DFT results

Compound, Space group, Case, Theory, Remark, Result
Be4O7Te, F-43m, for T = 300 K, r2SCAN, -, lattice thermal conductivity 68 W/(m K); isotopically pure lattice thermal conductivity 72 W/(m K); lattice thermal conductivity in 100 nm grains 29 W/(m K); lattice thermal diffusivity 26 mm²/s; isochoric heat capacity 2.60 MJ/(m³ K); heat capacity weighted anharmonic linewidth percent of frequency 0.33
N12NpPa6, R-3, -, r2SCAN, -, highest phonon frequency 712 cm-1; mean phonon frequency 326 cm-1; Debye temperature of the mean phonon frequency 626 K; widest phonon gap 45 cm-1; zero point energy 60.7 meV/atom; isochoric specific heat at 298 K 0.210 J/(g K)
Al3Cs2F12Na, R-3m, electrons in the conduction band, HSE06 + SOC, -, Seebeck coefficient at 900 K (doping 1e+18 per cm³) -545 μV/K; Seebeck coefficient at 900 K (doping 1e+19 per cm³) -348 μV/K; Seebeck coefficient at 900 K (doping 1e+20 per cm³) -164 μV/K
AlP3Sr3, Cmce, -, r²SCAN and r²SCAN+rVV10, -, electronic permittivity 7.11; ionic permittivity 8.32; refractive index 2.67; birefringence 0.103; reflectance below the gap 0.207; electronic polarisability 29.7 Å³ per formula unit
monocalcium aluminate, P21/m, electrons in the conduction band, HSE06 + SOC, -, highest power factor over relaxation time (300 K) 17 ×10¹⁰ W/(m K² s); highest power factor over relaxation time (600 K) 40 ×10¹⁰ W/(m K² s); highest power factor over relaxation time (900 K) 59 ×10¹⁰ W/(m K² s)
cubic BaBiO3, Fm-3m, holes, r²SCAN + SOC, "The undoped crystal's own electrons and holes change the coefficient by 10 μV/K or more up to 10²⁰ per cm³ at 300 K, up to 10²¹ at 600 K and up to 10²¹ at 900 K, and the second set's often at heavier doping and lower temperature too. Those values, of which some even have their sign reversed, hang on the overlap, and on giving electrons and holes the same relaxation time. r2SCAN can close a real gap. HSE06 gives these bands a gap of 0.26 eV", highest power factor over relaxation time (300 K) 26 ×10¹⁰ W/(m K² s); highest power factor over relaxation time (600 K) 44 ×10¹⁰ W/(m K² s); highest power factor over relaxation time (900 K) 54 ×10¹⁰ W/(m K² s)
cadmium indium selenide, I-42m, for T = 600 K, r²SCAN+rVV10, -, frequency below which heat is carried (50%) 33 cm-1; frequency below which heat is carried (90%) 66 cm-1
rubidium metavanadate, Pbcm, electrons in the conduction band, r²SCAN + SOC, "The electrons are so heavy that they may hop rather than move in bands, which the calculation assumes", Seebeck coefficient at 300 K (doping 1e+18 per cm³) -746 μV/K; Seebeck coefficient at 300 K (doping 1e+19 per cm³) -548 μV/K; Seebeck coefficient at 300 K (doping 1e+20 per cm³) -354 μV/K; Seebeck coefficient at 300 K (doping 1e+21 per cm³) -182 μV/K
CaMn2P2, P-3m1, for T = 600 K, r2SCAN, -, frequency below which heat is carried in 100 nm grains (50%) 82 cm-1; frequency below which heat is carried in 100 nm grains (90%) 153 cm-1
Li3Hg, Fm-3m, -, r2SCAN, -, plasma energy 6.8 eV; root mean square Fermi speed 0.88 ×10⁶ m/s; coupling weighted logarithmic mean phonon energy 7.1 meV; coupling weighted root mean square phonon energy 18 meV; lambda times mean square phonon energy 260 meV²; phonon energy below which half of lambda lies 5.1 meV
Sn2GeF6, P-1, -, r2SCAN, -, static dielectric constant 15.4
silver hexafluorotitanate, P-31m, p-type transport, r²SCAN + SOC, "The holes are so heavy that they may hop rather than move in bands, which the calculation assumes", Seebeck coefficient at 300 K (doping 1e+18 per cm³) 858 μV/K; Seebeck coefficient at 300 K (doping 1e+19 per cm³) 660 μV/K; Seebeck coefficient at 300 K (doping 1e+20 per cm³) 462 μV/K; Seebeck coefficient at 300 K (doping 1e+21 per cm³) 264 μV/K